r²SCAN gives Rh2NbYSb2 in Pmn21 (remark: signs depend on the cell's orientation) a piezoelectric strain coefficient d15 of 3.7 pC/N, a piezoelectric strain coefficient d24 of -0.4 pC/N, a piezoelectric strain coefficient d31 of 1.9 pC/N, a piezoelectric strain coefficient d32 of -1.3 pC/N and a piezoelectric strain coefficient d33 of 0.6 pC/N.

r2SCAN+rVV10 and r2SCAN gives ordered Sn0.25Ge0.75Se in Pm (remark: signs depend on the cell's orientation) a piezoelectric strain coefficient d11 of 13.3 pC/N, a piezoelectric strain coefficient d12 of -3.4 pC/N, a piezoelectric strain coefficient d13 of -2.4 pC/N, a piezoelectric strain coefficient d15 of 3.9 pC/N, a piezoelectric strain coefficient d24 of 1.3 pC/N and a piezoelectric strain coefficient d26 of 6.6 pC/N.

r²SCAN predicts that Ag3(SO4)F in P-43m (remark: signs depend on the cell's orientation) has a piezoelectric strain coefficient d14 of 56.5 pC/N.

r2SCAN and HSE06 gives BaCu2Te2O6Cl2 in P21 (remark: signs depend on the cell's orientation) a piezoelectric strain coefficient d34 of -0.1 pC/N and a piezoelectric strain coefficient d36 of -6.0 pC/N.

r²SCAN gives MgZnS2 in Cm (remark: signs depend on the cell's orientation) a piezoelectric strain coefficient d31 of 1.0 pC/N, a piezoelectric strain coefficient d32 of -2.2 pC/N, a piezoelectric strain coefficient d33 of 1.2 pC/N and a piezoelectric strain coefficient d35 of -3.9 pC/N.

r²SCAN gives C2AS in P21 (remark: signs depend on the cell's orientation) a piezoelectric strain coefficient d14 of -0.8 pC/N, a piezoelectric strain coefficient d16 of 1.2 pC/N, a piezoelectric strain coefficient d21 of -0.5 pC/N, a piezoelectric strain coefficient d22 of -0.4 pC/N, a piezoelectric strain coefficient d23 of 0.2 pC/N and a piezoelectric strain coefficient d25 of 3.8 pC/N.

r2SCAN+rVV10 and r2SCAN predicts that GaSe2 in P1 (remark: signs depend on the cell's orientation) has a piezoelectric strain coefficient d31 of -0.7 pC/N, a piezoelectric strain coefficient d32 of -14.7 pC/N, a piezoelectric strain coefficient d33 of -4.1 pC/N, a piezoelectric strain coefficient d34 of 0.0 pC/N, a piezoelectric strain coefficient d35 of -8.7 pC/N and a piezoelectric strain coefficient d36 of -20.8 pC/N.

r²SCAN gives YBaGe4N7 in P63mc (remark: signs depend on the cell's orientation) a piezoelectric strain coefficient d15 of -0.4 pC/N, a piezoelectric strain coefficient d31 of -1.0 pC/N and a piezoelectric strain coefficient d33 of 1.7 pC/N.

r²SCAN gives Ru3Zr2Sb2 in R3m (remark: signs depend on the cell's orientation) a piezoelectric strain coefficient d15 of 2.5 pC/N, a piezoelectric strain coefficient d22 of 1.8 pC/N, a piezoelectric strain coefficient d31 of -0.2 pC/N and a piezoelectric strain coefficient d33 of 0.1 pC/N.

r²SCAN gives half-Heusler NiHoSb (remark: signs depend on the cell's orientation) a piezoelectric strain coefficient d14 of 6.1 pC/N.

r2SCAN+rVV10 and r2SCAN predicts that SeS in P212121 (remark: signs depend on the cell's orientation) has a piezoelectric strain coefficient d14 of 0.2 pC/N, a piezoelectric strain coefficient d25 of -2.3 pC/N and a piezoelectric strain coefficient d36 of -4.4 pC/N.

r2SCAN+U and HSE06 predicts that VCrAsO6 in P42nm (remark: signs depend on the cell's orientation) has a piezoelectric strain coefficient d15 of -3.3 pC/N, a piezoelectric strain coefficient d31 of -0.8 pC/N and a piezoelectric strain coefficient d33 of 1.4 pC/N.

r²SCAN predicts that V2HfCaO8 in I-4m2 (remark: signs depend on the cell's orientation) has a piezoelectric strain coefficient d15 of 0.3 pC/N and a piezoelectric strain coefficient d31 of -1.0 pC/N.

r2SCAN+U and HSE06 predicts that RhFeSrO6 in P312 (remark: signs depend on the cell's orientation) has a piezoelectric strain coefficient d14 of -2.1 pC/N and a piezoelectric strain coefficient d22 of -2.3 pC/N.

r²SCAN gives GaPO2S2 in C2 (remark: signs depend on the cell's orientation) a piezoelectric strain coefficient d34 of -3.6 pC/N and a piezoelectric strain coefficient d36 of -2.3 pC/N.

r²SCAN predicts that 18H-silicon carbide (remark: signs depend on the cell's orientation) has a piezoelectric strain coefficient d15 of 0.1 pC/N, a piezoelectric strain coefficient d22 of 0.0 pC/N, a piezoelectric strain coefficient d31 of -0.1 pC/N and a piezoelectric strain coefficient d33 of 0.2 pC/N.

r²SCAN gives ScInSeS in R3m (remark: signs depend on the cell's orientation) a piezoelectric strain coefficient d15 of 52.8 pC/N, a piezoelectric strain coefficient d22 of -1.7 pC/N, a piezoelectric strain coefficient d31 of 9.9 pC/N and a piezoelectric strain coefficient d33 of 68.8 pC/N.

r2SCAN+rVV10 and r2SCAN gives AgTbTe2 in P-421m (remark: signs depend on the cell's orientation) a piezoelectric strain coefficient d14 of -4.0 pC/N and a piezoelectric strain coefficient d36 of -16.1 pC/N.

r²SCAN predicts that NaYP2O7 in P21 (remark: signs depend on the cell's orientation) has a piezoelectric strain coefficient d34 of 0.2 pC/N and a piezoelectric strain coefficient d36 of 3.3 pC/N.

r2SCAN+U and HSE06 predicts that TaMnZn2O6 in P1 (remark: signs depend on the cell's orientation) has a piezoelectric strain coefficient d11 of 1.9 pC/N, a piezoelectric strain coefficient d12 of -0.9 pC/N, a piezoelectric strain coefficient d13 of -1.5 pC/N, a piezoelectric strain coefficient d14 of -1.1 pC/N, a piezoelectric strain coefficient d15 of 0.2 pC/N and a piezoelectric strain coefficient d16 of -0.6 pC/N.

r2SCAN+U and HSE06 gives V5RbS8 in Cm (remark: signs depend on the cell's orientation) a piezoelectric strain coefficient d11 of 6.4 pC/N, a piezoelectric strain coefficient d12 of 9.5 pC/N, a piezoelectric strain coefficient d13 of -0.8 pC/N, a piezoelectric strain coefficient d14 of 0.5 pC/N, a piezoelectric strain coefficient d15 of 3.8 pC/N and a piezoelectric strain coefficient d16 of -3.1 pC/N.

r2SCAN+U and HSE06 predicts that V2Lu2O7 in P1 (remark: signs depend on the cell's orientation) has a piezoelectric strain coefficient d31 of 1.8 pC/N, a piezoelectric strain coefficient d32 of 2.0 pC/N, a piezoelectric strain coefficient d33 of -4.7 pC/N, a piezoelectric strain coefficient d34 of 6.5 pC/N, a piezoelectric strain coefficient d35 of 7.1 pC/N and a piezoelectric strain coefficient d36 of -14.3 pC/N.

r²SCAN gives WTe3O12 in P2 (remark: signs depend on the cell's orientation) a piezoelectric strain coefficient d34 of -1.7 pC/N and a piezoelectric strain coefficient d36 of 1.4 pC/N.

r2SCAN+U and HSE06 gives Ga4NiMgO8 in R3m (remark: signs depend on the cell's orientation) a piezoelectric strain coefficient d15 of -1.3 pC/N, a piezoelectric strain coefficient d22 of 1.1 pC/N, a piezoelectric strain coefficient d31 of -0.6 pC/N and a piezoelectric strain coefficient d33 of 1.4 pC/N.